First-principles data

PBEsol on HSE06 geometries run on w-aluminum nitride, aluminum-site sodium (Na_Al), charge -1, spin 1/2, about Cs symmetry, nucleus: Al with 4 N at 1.81 to 1.91 Å, 5.12 Å from the atom with the most spin, mean of 2 alike (remark: the isotropic part lacks core polarization) finished: ²⁷Al isotropic hyperfine coupling constant = -2.99 MHz, ²⁷Al dipolar hyperfine coupling b (A_∥ = a_iso + 2b) = 0.50 MHz
HSE06 run on α-alumina, nickel interstitial (Ni_i), charge +1, spin 1/2, about Ci symmetry, nucleus: Al with 6 O at 1.84 to 1.97 Å, 3.67 Å from the atom with the most spin, mean of 2 alike (remark: the isotropic part lacks core polarization) finished: ²⁷Al isotropic hyperfine coupling constant = 3.10 MHz, ²⁷Al dipolar hyperfine coupling b (A_∥ = a_iso + 2b) = 0.59 MHz